Simulation summary

MgO, diffusion of magnesium-site beryllium via magnesium vacancies, path: the lowest for long-range travel, charge -2 | HSE06 (remark: not checked against measurements) | Em: 1.93 eV
aqueous equilibrium [Hg(C3H3O4)(OH)(H2O)2] + C3H2O4²⁻ ⇌ [Hg(C3H2O4)2(H2O)2]²⁻ + H2O, ligand, in any protonation state: malonate | ωB97M-V/SMD//B3LYP-D4 with 12 explicit outer waters (remark: this method missed its lab check; the method's mean absolute error on like measurements is 2.5 log units) | log stability constant (log₁₀ K) at 25 °C: 2.6 | standard molar Gibbs energy of reaction at 25 °C: -14.8 kJ mol⁻¹
B-Nb2O5 (space group C2/c), La on Nb's site | r2SCAN (remark: this charge state isn't settled) | closest lanthanum–oxygen distance, charge state +4: 2.22 Å | off-center displacement of La (charge state +4): 0.66 Å
SiO2(101) (α-cristobalite, 4.9 single silanols/nm²), reaction O-AlCl2* + H2O2 → O-AlCl(OOH)* + HCl (co-reactant's ligand exchange; following O-H* + AlCl3 → O-AlCl2* + HCl; the grafted Al is bonded to one O and one OH of the surface), 1.63 nm² cell | HSE06-D3(BJ)//r2SCAN+rVV10 (remark: not checked against measurements) | energy change on reactant adsorption (adsorbed minus separated): -0.90 eV | reaction energy after byproduct desorption, relative to the separated reactants: 0.33 eV | energy of reaction with all products still adsorbed, relative to the isolated reactants: -0.10 eV | energy cost of releasing the product molecule from the surface into the gas phase: 0.44 eV
amorphous ternary oxide containing indium and zinc in a mole ratio of 5 to 1, O atom (of those within 4 Å) whose 1s level changes most at an O vacancy holding two H (charge 0) | LAK ΔSCF on r2SCAN geometries (remark: not checked against measurements; a learned potential made the glass; some sites aren't minima in HSE06; some sites include a lasting rearrangement of the glass) | site-averaged O 1s CLS (8 sites, site BE minus mean O BE in the defect-free film): -0.12 eV | Eb(O 1s, lowest of 8 sites) − Eb(O 1s, defect-free film mean): -0.84 eV | O 1s chemical shift with respect to the average O 1s binding energy in the defect-free film, highest of 8 sites: 0.28 eV | 1-sigma scatter of the oxygen 1s core-electron binding energy shift (ΔCEBE) across 8 sites: 0.36 eV | O 1s core-level binding energy shift relative to the O average in the defect-free film, averaged over the 3 sites bonded to 3 In and 1 Zn: -0.20 eV | O 1s BE shift vs. the defect-free film's O mean (average of the 4 sites with 4 In as bonded neighbors): 0.11 eV
one-layer AgScP2Se6 sheet adopting the CuInP2S6 structure, relaxed from a polar start, dipole pointing up | r2SCAN+rVV10 (remark: it has no polar well) | lattice const.: 6.462 Å
amorphous ternary oxide containing gallium and zinc in a mole ratio of 2 to 1, Ga atom (bonded to 4 O; 2.13 Å from the defect) at an O vacancy (charge +2; the missing O was bonded to 2 Ga and 1 Zn; nearest metals Zn at 1.8 Å, Ga at 2.1 Å, Ga at 2.6 Å, Zn at 3.0 Å and Ga at 3.3 Å) | LAK on r2SCAN geometries (remark: such values missed their lab check; a learned potential made the glass) | C_Q(⁷¹Ga): 17.6 MHz
Al(iPr-amd)(C2H5)2 adsorbed on Al/Cu-terminated η2-CuAl(001) (axes b < c < a), iPr-amd: N,N'-diisopropylacetamidinate | rev-vdW-DF2 (remark: this method missed its lab check; some starts fell apart, so it may be short-lived) | energy of adsorption (negative = exothermic): -1.25 eV | formation energy w.r.t. Al(s) + CH4(g) + NH3(g) + H2(g): 6.96 eV
amorphous ternary oxide containing gallium and zinc in a mole ratio of 1 to 1, Zn atom (with a share of the trapped electrons; neighbours O at 1.93, 2.08 and 2.11 Å; nearest metal Ga at 2.39 Å; 1.62 Å from the defect) at an O vacancy with one H 2.4 Å away (charge -1; as H on metal; the missing O was bonded to 1 Ga and 2 Zn; the metals nearest to the vacant site are Ga at 1.4 Å, Zn at 1.6 Å, Zn at 1.7 Å, Ga at 3.3 Å and Ga at 3.4 Å) | r2SCAN ΔSCF (remark: not checked against measurements; a learned potential made the glass; metals trap two of the electrons; without the cell's charged background, about 0.2 eV higher per unit of positive charge) | core-electron binding energy shift ΔCEBE of Zn 2p from the Zn mean in the defect-free film: 0.37 eV
oxygen vacancy (V_O) in the vicinity of the HfO2/GaN(0001) interface, 1.9 Å into the amorphous HfO2 from interface 2, the N face, (000-1), of GaN against HfO2, at a site bonded to 2 Hf | HSE06 (remark: one site in one model; one charge is only metastable; a nearby site is lower; a lower state of another sort isn't counted; includes a wider rearrangement of the stack; not converged with the cell's size; a lower structure may be missing; this method missed its lab check; includes rebonding) | 1D configuration coordinate offset ΔQ, charge states +2/-1: 20.4 amu^½ Å
near-interfacial O vacancy in the Al2O3/InP(001) heterostructure (In-terminated substrate), 0.1 Å into the amorphous Al2O3 from interface 1, the upper cation-terminated (001) face of InP against Al2O3 | HISS (remark: one site in one model; includes a wider rearrangement of the stack; a lower structure may be missing; the same calculation in HSE06 missed its lab check) | Et − Ev (+2/0), InP: 0.58 eV
amorphous In-Ga-Zn oxide (In:Ga:Zn = 2:1:3), Zn atom (bonded to 4 O; 3.78 Å from the defect) at an O vacancy holding one H (charge +1; as H on metal; the missing O was bonded to 1 In and 2 Zn; nearest metals Zn at 1.8 Å, In at 2.0 Å, Zn at 2.6 Å, Zn at 3.4 Å and Zn at 3.4 Å) | r2SCAN (remark: such values missed their lab check; a learned potential made the glass) | ⁶⁷Zn C_Q: 25.7 MHz | asymmetry parameter η of the electric field gradient tensor: 0.66
the reaction SiH4* → SiH3* + H* on Si-terminated tetragonal MoSi2(112) precovered with 6.5 I per nm², 1.24 nm² cell | rev-vdW-DF2 (remark: this method missed its lab check on clean surfaces' barriers; the surface itself rearranges; the layer rearranges into a lower form than its reference; the layer has a lower arrangement that the search missed) | transition-state energy relative to the separately adsorbed products: 0.91 eV
adsorbate-free W(110), W atom (in C4O4W; bonded to 4 C, and to 2 W of the surface) of the adsorbed product of the step W(CO)5* → W(CO)4* + CO* (earlier: W(CO)6 dissociates at its bond to CO), coverage 0.88 per nm² | r2SCAN on r2SCAN+rVV10 geometries (remark: the product may have lower forms) | W Bader charge (ground state): 1.24 e | QTAIM charge of W in the presence of the core hole, including the hole's charge: 0.79 e | Bader electron gain ΔN of the adsorbate in response to core ionization (overestimates the transferred charge): 1.12
gas-phase GeH4 activation by MoCl4 through oxidative addition to yield MoH(GeH3)Cl4 | ωB97X-D3(BJ) | germanium–hydrogen distance across the broken bond in the product: 2.25 Å | BO_Mayer(Ge–H) of the broken bond in the product: 0.05 | Mo–Ge internuclear separation for the product's new bond: 2.60 Å | Mayer bond index for the Mo-Ge bond formed in the product: 0.79 | Mo–H internuclear separation for the product's new bond: 1.62 Å | Mayer bond index for the Mo-H bond formed in the product: 0.86
step ZrBr2* + H* -> ZrBr* + HBr* over Al-terminated D0₂₃ ZrAl3(110) | r2SCAN+rVV10//rev-vdW-DF2 (remark: this method puts whole depositions too far uphill) | surface reaction energy ΔE, each adsorbate in its own cell: 2.16 eV
an O vacancy near the interface of SiO2 on the polar faces of 4H-SiC (model 3), 0.7 Å into the amorphous SiO2 from interface 1, the Si face, (0001), of 4H-SiC against SiO2, total charge 0, reaction: among the atoms of Si-Si + H2, a step that breaks H-H and forms Si-H and Si-H | HISS (remark: one path at one site in one model; a more direct path may be much lower; not checked against measurements) | ΔETS vs. neutral site + H2(g): 1.27 eV
amorphous In-Ga-Zn oxide (In:Ga:Zn = 5:1:6), Zn atom (bonded to 4 O; 3.74 Å from the defect) at two interstitial H from a split H2 (charge 0; as one H on metal and a hydroxyl; the metals nearest to either H are Zn at 1.7 Å, Zn at 1.8 Å, In at 2.7 Å, Zn at 2.7 Å and Zn at 2.7 Å) | r2SCAN (remark: such values missed their lab check; a learned potential made the glass) | ⁶⁷Zn C_Q: 18.4 MHz | asymmetry parameter η of the electric field gradient tensor: 0.33
bare θ-TaN(0001), ending in Ta, ordered monolayer of the carboxylic acid C5H10O2 (R-COOH → RCOO* + ½ H2, R = butyl), 4.48 molecules per nm², 1 per cell | optB88-vdW on rev-vdW-DF2 geometries (remark: not checked against measurements; noisy by about 0.05 eV) | work function of the unfunctionalized surface: 5.27 eV
TS for the homogeneous vapor-phase exchange of ligands that converts YCl3 and SiH2Cl2 into YHCl2 and SiHCl3, singlet path, step 1 of 2 | ωB97X-D3(BJ) | length of the Y–Cl bond that is cleaved in the reaction: 2.62 Å | yttrium-chlorine bond order from Mayer analysis for the bond that the reaction breaks: 0.53 | length of the Si–H bond that is cleaved in the reaction: 1.54 Å | silicon-hydrogen bond order from Mayer analysis for the bond that the reaction breaks: 0.74 | Y–H distance (bond formed in the reaction): 2.23 Å | Y-H MBO (bond formed on reaction): 0.18
thermal ALD of Ir on Ir(111) from Ir(CH2CHCH2)(CO)3, then H2O, doses: 10 Pa for 2 s then 100 Pa for 10 s, with 5 s purges | a mean-field microkinetic model on optB88-vdW//rev-vdW-DF2 (worse than guessing on published processes) (remark: this model missed its lab check; the model has no sink for the precursor's carbon, so any that stays limits growth; unlimited, CVD-like growth from an endless supply of gas, with solid C favoured) | net number of Ir atoms deposited per unit area per cycle at 200 °C: 0.21 atoms/nm² | net number of Ir atoms deposited per unit area per cycle at 300 °C: 24 atoms/nm² | net number of Ir atoms deposited per unit area per cycle at 400 °C: 1400 atoms/nm²
MgZn3Se4 (space group P-43m, no. 215), cadmium substitutional on magnesium (CdMg), an ordered alloy | r2SCAN with HSE06 band edges | only stable charge state: 0.00 e
(111)-oriented CaF2 surface, ligand transfer F* + SiHCl(CH3)2 → Cl* + SiHF(CH3)2, which hands Cl to a top Ca atom (originally bonded to 7 F), 1.52 nm² cell | r2SCAN+rVV10 | Cl-Ca distance of the newly formed bond in the product: 2.81 Å
gas-phase reaction Ru(C2H5)Cp(CO)2 + Si(OH)2(OSiH3)2 → Ru(OSi(OH)(OSiH3)2)Cp(CO)2 + C2H6, second reactant: a molecular model of a geminal silanol; surface modeled: silica | PW6B95-D3(BJ)//ωB97X-D3(BJ) (remark: not checked against measurements) | ΔHr(T = 298 K): -30.6 kJ mol⁻¹
an extra Ir atom in amorphous La2O3, charge +1, Fermi level at mid-gap, mean over cells' lowest sites | HSE06 on r2SCAN geometries (remark: not checked against measurements; a learned potential made the glass; the glass settled further in some cells) | E_sol (ref. free Ir atom): -5.26 eV
the aqueous reaction H2O + Se(GeH3)(GeH2OH) → SeH(GeH3) + GeH2(OH)2, undissociated molecules at 1 mol/L in pure water, no explicit solvent | DLPNO-CCSD(T)/CBS//B3LYP-D4 plus ωB97M-V/SMD solvation (remark: checked against only a few measurements) | reaction Gibbs energy ΔrG at 25 °C: 19.9 kJ mol⁻¹
Si, gold–selenium complex (AuSi–SeSi), charge -1, atom: Se with 3 Si at 2.42 Å and 1 Au at 2.73 Å, part of the defect | HSE06 ΔSCF on r2SCAN geometries (remark: such values missed their lab check, which had only other elements; one k-point can split like atoms by about 0.3 eV; less sure, as charge may have moved towards the hole) | Se 3d XPS chemical shift vs. Se on the Si site (q = 0): 0.08 eV
bare rutile TiO2(110), ordered monolayer of the carboxylic acid C5H10O2 (R-COOH → RCOO* + H*, R = butyl, H* on a surface anion), 2.61 molecules per nm², 1 per cell | optB88-vdW on rev-vdW-DF2 geometries (remark: this kind of calculation missed its lab check; sensitive to the slab's thickness; such changes were mostly too negative) | surface-dipole contribution to the work function change on coating (vacuum-level step, no band bending): -1.40 eV
amorphous In-Ga-Zn-O (In:Ga:Zn = 2:1:1), In atom (bonded to 5 O; 2.60 Å from the defect) at interstitial H (charge -1; as H on metal; nearest metals Ga at 1.6 Å, In at 2.6 Å, Ga at 2.7 Å, Zn at 2.7 Å and Ga at 2.8 Å) | r2SCAN (remark: such values missed their lab check, which had only other elements; a learned potential made the glass; usually not the lowest form at this charge) | C_Q (e²qQ/h) of ¹¹⁵In: -268 MHz | asymmetry parameter η of the electric field gradient tensor: 0.38
GaN (0001) bearing three Cl atoms for each four Ga atoms of the top layer, one impact of a neutral 15 eV Ar atom, incident along the normal, aimed at a point 0.1 Å from the highest atom, which is Cl, on a line that passes 0.13 Å from Cl 2.1 Å above the top and 0.40 Å from Ga at the top, slab at 0 K, depths below the host's highest atom, negative above it | r2SCAN molecular dynamics (remark: the total energy wasn't well conserved; one trajectory, not a mean) | kinetic energy carried by the projectile 1.3 fs into the trajectory: 15.02 eV | kinetic energy carried by the projectile 8.9 fs into the trajectory: 14.95 eV | kinetic energy carried by the projectile 16.6 fs into the trajectory: 13.97 eV | kinetic energy carried by the projectile 25.1 fs into the trajectory: 7.92 eV | kinetic energy carried by the projectile 29.7 fs into the trajectory: 3.23 eV | kinetic energy carried by the projectile 54.2 fs into the trajectory: 1.20 eV
Ti(CH3)2Cp2 adsorbed on N/Ti-terminated TiN(100) | detailed balance with unit sticking on r2SCAN+rVV10//rev-vdW-DF2 (remark: the same calculation in rev-vdW-DF2 missed its lab check on binding energies) | log10 k_des(200 °C) in s⁻¹: 6.4 | log10 k_des(300 °C) in s⁻¹: 8.2 | log10 k_des(400 °C) in s⁻¹: 9.5
a-InGaZnO4 model prepared by cooling at 3 K/ps, O atom (neighbours Ga at 1.79 Å (which has 4 O), Ga at 1.84 Å (4 O), In at 2.23 Å (6 O)), defect-free, quenched sample 5, 1 eV broadening, energy scale calibrated to ZnO's measured peak | r2SCAN with half a core hole (remark: not checked against measurements; a learned potential made the glass) | O K-edge XANES peak height (absolute cross section, peak 1 of 3): 0.81 Mb | σ_abs at O K-edge peak 2 of 3: 1.05 Mb | O K-edge XAS peak height (absolute cross section, 3rd of 3 peaks): 0.44 Mb